Calculated properties

Formula; Space group; Case; Theory; Remark; Result
Si vacancy near the SiO2/Si(111) interface; -; 7.8 Å into the Si from interface 2, at a site bonded to 4 Si; HSE06 hybrid DFT; "one site in one model; one charge is only metastable; a nearby site is lower; a lower state of another sort isn't counted; this method missed its lab check"; "vertical charge transition level above the Si VBM (charge +1 → 0) 0.29 eV; relaxation energy after the vertical transition from charge +1 to 0 0.32 eV; total mass-weighted displacement, +1/0 9.8 amu^½ Å"
amorphous ZrSiO4; -; one Kr atom, at one cell's lowest site, centred 2.37 Å from the nearest atom of the undisturbed glass, closest contact Kr to O 2.79 Å; r2SCAN+rVV10; "not checked against measurements; a learned potential made the glass"; "solution energy (relative to the free gas, negative if bound) 0.55 eV; E_sol(with ZPE) − E_sol(without ZPE) 0.02 eV"
TiSi2; No. 63; solute Ta atoms, chemical potentials bounded by the elemental phases or spontaneous vacancy formation, competing compounds not considered; PBEsol on r2SCAN geometries; "the same calculation in r2SCAN missed its lab check; this route is in doubt"; "equilibrium activation energy for diffusion by the Ti vacancy mechanism, relative to its most stable site (Ti-rich limit) 8.82 eV; activation energy for Ti-vacancy-mediated diffusion at equilibrium under Si-rich conditions, referenced to the most stable site 6.46 eV"
amorphous-phase Al2SiO5; -; reaction Al-O + NH3 → Al-NH2 + H-O of one molecule with one Al-O bond, reaction product at one 1.7 Å bond chosen for a low-energy saddle point, where the attacked Al had 4 O neighbours and the leaving O had 2 Al, its other bond lying at 126° to this one; r2SCAN+rVV10; "a learned potential made the glass; other bonds change too; the attacked bond doesn't fully break"; "Al···O separation of the attacked centre and the leaving atom 1.90 angstrom; Al–N_mol distance at the attacked Al 1.97 angstrom; N(molecule)–H(transferred) distance 2.55 angstrom; distance between the leaving O and the transferred H 0.97 angstrom"
baddeleyite (ZrO2); -; complex formed by a C atom occupying an O lattice site and a C atom occupying an O lattice site (CO–CO), charge +1, spin 1/2, on the O site with 3 Zr at a mean 2.09 Å and the O site with 3 Zr at a mean 2.09 Å, about C1 symmetry, nucleus: C with 1 C at 1.29 Å and 3 Zr at 2.24 to 2.69 Å, part of the defect, 1.29 Å from the atom with the most spin; DD-PBE0 on HSE06 geometries; -; "isotropic HFCC for ¹³C 6.19 MHz; dipolar ¹³C hyperfine coupling constant T (A∥ = a_iso + 2T) 21.5 MHz; local spin population from Voronoi analysis 0.236 electrons"
a-InGaO (In:Ga = 2:1); -; Ga atom (bonded to 4 O at 1.79 to 1.92 Å), undefected host, quenched structure no. 5; LAK on r2SCAN geometries; "such values missed their lab check; a learned potential made the glass"; NQCC C_Q for Ga-71 -15.2 MHz
metathesis reaction NbI5 + SiH2Cl2 → NbHI4 + SiHCl2I in the gas phase; -; -; ωB97M-V//ωB97X-D3(BJ); not checked against measurements; "enthalpy of reaction at 298 K -6.8 kJ/mol; Gibbs free energy change for the reaction at 100 °C and 1 bar -13.0 kJ/mol; Gibbs free energy change for the reaction at 200 °C and 1 bar -15.0 kJ/mol; Gibbs free energy change for the reaction at 300 °C and 1 bar -17.1 kJ/mol; Gibbs free energy change for the reaction at 400 °C and 1 bar -19.3 kJ/mol"
sinoite (Si2N2O); -; B hopping between interstitial positions, path: the lowest for long-range travel along one line, charge +3; r2SCAN meta-GGA; "a rival form or path lies close; it may have changed its form; not checked against measurements"; diffusion barrier at +2% equibiaxial strain in the (001) plane 1.250 eV
acid hydrolysis of the Si–C bond in the low-k organosilicate cluster model Si(OH)3-CH3 by aqueous H3O⁺; -; no further explicit solvent waters, etchant at 1 M, direct pathway, no adduct; ωB97M-V/C-PCM//B3LYP-D4; "this method missed its lab check; a structure keeps a stray imaginary mode; with so few waters the barrier may be far off"; "effective activation Gibbs energy at 25 °C (maximum rise above the lowest preceding minimum, reactants included) 127.5 kJ/mol; common logarithm of the transition-state theory (TST) rate per bond per second in 1 molar etchant at 25 °C -9.5"
alpha-quartz SiO2; P3221; C on O's site next to P on Si's site, net spin 1 μB at charge +2 and 2 μB at charge +1, in a metastable form at charge +1; HISS; "one charge is never the lowest (negative U); it has rearranged away from the named sites; the pair isn't bound at some charges; this method missed its lab check"; "(+/2+) double donor level above the valence band 4.13 eV; (+/2+) double donor level below the conduction band 4.84 eV"
a-InGaO (In:Ga = 1:2); -; "O atom (bonded to 1 In and 2 Ga; to 2 In and 2 Ga without the defect; 3.27 Å from the defect) at an O vacancy holding one H (charge -1; as H on metal; the missing O was bonded to 1 In and 2 Ga; nearest metals Ga at 1.8 Å, In at 2.1 Å, Ga at 2.4 Å, In at 3.0 Å and Ga at 3.6 Å)"; HSE06 on r2SCAN geometries; "such values missed their lab check; a learned potential made the glass; it may ionize in a larger cell; metals trap two of the electrons, and in HSE06 such forms are almost never as stable as charge +1"; nuclear quadrupole coupling constant C_Q of ¹⁷O -3.54 MHz
a-GaZnO (Ga:Zn = 2:1); -; "Ga atom (neighbours O at 1.85, 1.88, 1.89 and 1.89 Å; nearest metal Ga at 2.98 Å), undefected host, quenched structure no. 6"; r2SCAN meta-GGA; "not checked against measurements; a learned potential made the glass"; ΔEB(Ga 1s, initial state) with respect to the pristine-film Ga average 0.16 eV